Computed values

formula  space group  theory  result
BiNiIrO6  P42nm  r2SCAN+U  average Bader volume per Bi atom 13.4 Å^3; average Bader volume per Ni atom 8.7 Å^3; average Bader volume per Ir atom 11.2 Å^3; average Bader volume per O atom 11.9 Å^3
Rb₂KPu₃O₁₂  R3̄m  r2SCAN+U  average Bader volume per Rb atom 28.1 Å^3; average Bader volume per K atom 18.8 Å^3; average Bader volume per Pu atom 13.2 Å^3; average Bader volume per O atom 16.4 Å^3
ordered Cd₀.₅Zn₀.₅O  P3m1  r²SCAN  average Bader volume per Cd atom 16.4 Å^3; average Bader volume per Zn atom 11.3 Å^3; average Bader volume per O atom 13.9 Å^3
Sc2RhCuAl4  Amm2  r²SCAN  average Bader volume per Sc atom 11.7 Å^3; average Bader volume per Rh atom 32.9 Å^3; average Bader volume per Cu atom 25.5 Å^3; average Bader volume per Al atom 12.8 Å^3
Fr₃VBr₆  R3̄c  r2SCAN+U+rVV10  average Bader volume per Fr atom 43.2 Å^3; average Bader volume per V atom 10.4 Å^3; average Bader volume per Br atom 39.2 Å^3
BaSrCuGe₃  Fmmm  r²SCAN  average Bader volume per Ba atom 27.2 Å^3; average Bader volume per Sr atom 20.8 Å^3; average Bader volume per Cu atom 20.7 Å^3; average Bader volume per Ge atom 27.8 Å^3
Yb₃SbIBr₂  P4/mmm  r2SCAN+rVV10  average Bader volume per Yb atom 17.9 Å^3; average Bader volume per Sb atom 45.3 Å^3; average Bader volume per I atom 46.0 Å^3; average Bader volume per Br atom 38.8 Å^3
modified-fluorite RuO₂  -  r²SCAN  average Bader volume per Ru atom 10.4 Å^3; average Bader volume per O atom 9.1 Å^3
La₄MgPd₁₅  P4/mmm  r²SCAN  average Bader volume per La atom 18.0 Å^3; average Bader volume per Mg atom 5.6 Å^3; average Bader volume per Pd atom 18.7 Å^3
LiAlCr₄S₈  F4̄3m  r²SCAN  average Bader volume per Li atom 3.5 Å^3; average Bader volume per Al atom 5.6 Å^3; average Bader volume per Cr atom 9.7 Å^3; average Bader volume per S atom 25.4 Å^3
CdV2O(PO4)2  Pnma  r2SCAN+U  average Bader volume per Cd atom 15.0 Å^3; average Bader volume per V atom 8.2 Å^3; average Bader volume per P atom 2.8 Å^3; average Bader volume per O atom 14.2 Å^3
C₄H₉NaO₇  P1̄  r2SCAN+rVV10  average Bader volume per Na atom 8.2 Å^3; average Bader volume per H atom 2.8 Å^3; average Bader volume per C atom 8.1 Å^3; average Bader volume per O atom 17.6 Å^3